Simulation summary

Compound; Case; Functional; Remark; E_reaction (passivation, F2 reservoir) at EF = E_midgap of amorphous InGaZnO4, negative for exothermic [eV]; Energy of the passivation reaction with 2 HF that releases H2 (negative = exothermic), EF at midgap of amorphous InGaZnO4 [eV]
V_O–2F complex near the interface of a-SiO2 on a-InGaZnO4; in the amorphous InGaZnO4, 2.2 Å away from interface 2; DFT-r2SCAN; "one site in one model; the defect moves or rebonds away from this site; an unsure charge correction; a lower structure may be missing; not checked against measurements"; -6.03; -0.39